First-principles data

formula	system	method	remark	average bond-vector distortion on doping, cation layer 1 counted from the dopant side [Å]	average bond-vector distortion on doping, cation layer 2 counted from the dopant side [Å]	average bond-vector distortion on doping, cation layer 3 counted from the dopant side [Å]	average bond-vector distortion on doping, cation layer 4 counted from the dopant side [Å]	average bond-vector distortion on doping, cation layer 5 counted from the dopant side [Å]	average bond-vector distortion on doping, cation layer 6 counted from the dopant side [Å]
free-standing (101) slab of tetragonal (P42/nmc) HfO₂ with 6 cation layers	Miller indices w.r.t. a = 3.6, b = 3.6, c = 5.2 Å, 1 by 2 supercell, clean, 1 V_O and 2 Al_Hf per 89 Å², subsurface dopants (cation layer 2)	r²SCAN+rVV10	not checked against measurements; the doped film is only metastable	0.48	0.33	0.17	0.06	0.03	0.02